According to DFT (LDA), polar orthorhombic (Pca21) ZrO2 with Ti on 6.25% of the cation sites ((001) film at -2% biaxial strain, one quasi-random Zr30Ti2O64 cell, uniform polarization reversal through the tetragonal structure) (remark: the same calculation in r2SCAN+rVV10 missed its lab check; real films switch at far lower fields) has an Ec,int from the path's maximum slope, forward direction of 10.4 MV/cm and a theoretical intrinsic coercivity from the steepest slope of the polarization-reversal path, backward of 11.3 MV/cm.

At the r²SCAN+rVV10 level, polar orthorhombic Hf0.5Zr0.5O2 (space group 29) with cation-site Ga at 6.25% and compensating O vacancies on 1.56% of the O sublattice ((001) film at -2% biaxial strain, one quasi-random Hf15Zr15Ga2O63 cell, uniform polarization reversal with the polar and spacer layers swapping roles) (remark: this method missed its lab check; real films switch at far lower fields) shows an Ec,int from the path's maximum slope, forward direction of 9.0 MV/cm and a theoretical intrinsic coercivity from the steepest slope of the polarization-reversal path, backward of 7.0 MV/cm.

At the r²SCAN+rVV10 level, polar orthorhombic ZrO2 (space group 29) with cation-site Y at 6.25% and compensating O vacancies on 1.56% of the O sublattice ((111) film at +2% biaxial strain, one quasi-random Zr30Y2O63 cell, uniform polarization reversal with oxygen crossing the cation planes, through Pbcm) (remark: this method missed its lab check; real films switch at far lower fields) shows an Ec,int from the path's maximum slope, forward direction of 16.6 MV/cm and a theoretical intrinsic coercivity from the steepest slope of the polarization-reversal path, backward of 15.5 MV/cm.

At the r²SCAN+rVV10 level, lanthanum- and aluminum-doped Pca2_1 Hf0.5Zr0.5O2 with the two dopants on 6.25% and 6.25% of the cation sites respectively and 3.12% of the O sites vacant for charge compensation (stress-free, one quasi-random Hf14Zr14La2Al2O62 cell, uniform polarization reversal with the polar and spacer layers swapping roles) (remark: this method missed its lab check; the polar phase is strongly distorted; includes an atom's hop to another site; real films switch at far lower fields) shows an Ec,int from the path's maximum slope, forward direction of 4.4 MV/cm and a theoretical intrinsic coercivity from the steepest slope of the polarization-reversal path, backward of 5.2 MV/cm.

According to DFT-PBEsol, polar orthorhombic (Pca21) HfO2 with Al on 3.12% of the cation sites and Ta on 3.12% of the cation sites (stress-free, one quasi-random Hf30AlTaO64 cell, uniform polarization reversal with oxygen crossing the cation planes, through Pbcm) (remark: the same calculation in r2SCAN+rVV10 missed its lab check; real films switch at far lower fields) has an Ec,int from the path's maximum slope, forward direction of 16.7 MV/cm and a theoretical intrinsic coercivity from the steepest slope of the polarization-reversal path, backward of 16.1 MV/cm.

According to DFT-r2SCAN, polar orthorhombic (Pca21) Hf0.5Zr0.5O2 ((111) film at -3% biaxial strain, one quasi-random Hf16Zr16O64 cell, uniform polarization reversal through the tetragonal structure) (remark: the same calculation in r2SCAN+rVV10 missed its lab check; the tetragonal structure is distorted; real films switch at far lower fields) has an Ec,int from the path's maximum slope, forward direction of 13.7 MV/cm and a theoretical intrinsic coercivity from the steepest slope of the polarization-reversal path, backward of 11.6 MV/cm.

According to r²SCAN+rVV10, polar orthorhombic (Pca21) HfO2 with uncompensated vacancies on 1.56% of the O sites ((111) film at +2% biaxial strain, Hf32O63 cell, uniform polarization reversal with oxygen crossing the cation planes, through Pbcm) (remark: this method missed its lab check; real films switch at far lower fields) has an Ec,int from the path's maximum slope, forward direction of 17.7 MV/cm and a theoretical intrinsic coercivity from the steepest slope of the polarization-reversal path, backward of 17.7 MV/cm.

At the DFT-PBEsol level, Zn-Hf co-doped wurtzite GaN with 12.5% Zn and 12.5% Hf on the cation sites (stress-free, one quasi-random Ga36Zn6Hf6N48 cell, uniform polarization reversal through the layered hexagonal structure) (remark: the same calculation in r2SCAN+rVV10 missed its lab check; real films switch at far lower fields) shows an Ec,int from the path's maximum slope, forward direction of 24.2 MV/cm and a theoretical intrinsic coercivity from the steepest slope of the polarization-reversal path, backward of 25.6 MV/cm.